Computed values

Calculations on a Cl atom (bonded to Mo; 4.0 Å above the adsorbate-free surface's top heavy atom) of intact adsorbed MoOCl4 on bare monoclinic-phase HfO2 (-111) substrate (surface coverage 0.76 nm⁻²) with r²SCAN+rVV10 yield a chlorine–molybdenum bond length of 2.28 Å.